Computed values

Compound; Symmetry; Case; Theory; Remark; Result
adsorbate layer of NH2 on TaSi2(10-12) with Si termination; -; in-plane cell area 1.53 nm²; RPBE//rev-vdW-DF2; not checked against measurements; "average formation energy per adsorbate at a coverage of 0.7 nm⁻², relative to gas-phase NH3 and H2 -0.74 eV; average formation energy per adsorbate at a coverage of 2.0 nm⁻², relative to gas-phase NH3 and H2 -0.70 eV; average formation energy per adsorbate at a coverage of 3.9 nm⁻², relative to gas-phase NH3 and H2 -0.51 eV"
gas-phase dissociative ionization e⁻ + Nb(NtBu)Br3 → NbBr3 + NtBu⁺ (rearranged) + 2 e⁻; -; -; r2SCAN-D4//ωB97X-D3(BJ); "not checked against measurements; the double hybrid and the other functionals disagree"; 0 K thermochemical threshold energy 11.48 eV
aqueous Ga-O scission with the HF/H3O⁺ pair as the etchant (Ga(OH)2(H2O)-OGa(OH)2(H2O) cluster for Ga2O3); -; 3 more waters included explicitly, 1 mol dm⁻³ etchant with its components already associated, metal first takes up the new ligand; ωB97M-V/SMD//B3LYP-D4; "this method missed its lab check; includes the metal's uptake of water; the metal may hold too few waters; forms with a further bridge, which can be much lower, were left out"; "G_rel of the reactant complex (RC) at 25 °C, with the infinitely separated reactants set to zero -39.7 kJ mol⁻¹; Gibbs free energy of the first transition state (Ga-F bond formation) relative to the separated reactants at 25 °C -14.3 kJ mol⁻¹; ΔG(separated reactants → intermediate) at 25 °C, with the bond still intact and a new ligand other than water on the metal -88.4 kJ mol⁻¹; ΔG_TS2 (Ga-O breaking + H transfer, T = 25 °C, relative to the free reactants) -37.3 kJ mol⁻¹; G_rel of the product complex (25 °C, reference: infinitely separated reactants) -49.9 kJ mol⁻¹"
gas-phase ion-pair formation e⁻ + V(O)Me3 → V(O)Me2⁻ + CH3⁺ + e⁻; -; -; CCSD(T)//ωB97X-D3(BJ); "not checked against measurements; some of this molecule's thresholds have a large triples correction"; 0 K thermochemical threshold energy 10.93 eV
H-passivated Si0.5Ge0.5(100)-2×1 (one H on every dimer atom) after an uptake of 0.8 HF/nm²; -; recoil ejection of H from the surface, H knocked outward at 0° to the surface normal, no atom higher, 1 H-Ge bond to the substrate, 1.22 nm² supercell at 0 K; r2SCAN+rVV10 on r2SCAN geometries; not checked against measurements; E_removal (neutral H to infinite separation, unrelaxed) 3.19 eV
Al0.67Sc0.33N in the flat-layer P6_3/mmc-type hexagonal structure (planarity imposed), 25% of cation sites occupied by Ga; -; relaxed lattice parameters and positions (zero stress), one Al20Sc16Ga12N48 SQS, no configurational averaging; DFT-LDA; -; "unit-cell dimension a 3.415 Å; c-axis lattice constant 4.323 Å"
MoP; P-6m2; free-standing 0.8 nm thick (0001) film, 5 atomic layers, both faces Mo-terminated, with 5.5 F atoms/nm² adsorbed in an ordered layer on the top face, 300 K, current along [1-100]; r2SCAN meta-GGA; not checked against measurements; "width-normalized ballistic conductance 6.68 G₀/nm; Sharvin conductance per unit cross section G_Sh/A 0.651 ×10¹⁵ S/m²; area-normalized ballistic conductance relative to bulk 1.10; fraction of bulk conductivity at the same constant scattering time 0.438"
boron–cesium neutral-atom pair in isolation; -; μ < 0 if Cs is δ−, lowest-energy electronic solution found; scalar-relativistic r2SCAN; -; "dipole at 0.2 Å internuclear separation -3.28 D; dipole at 0.25 Å internuclear separation -3.22 D; dipole at 0.3 Å internuclear separation -3.73 D; dipole at 0.35 Å internuclear separation 2.57 D; dipole at 0.4 Å internuclear separation 2.30 D; dipole at 0.5 Å internuclear separation 3.68 D"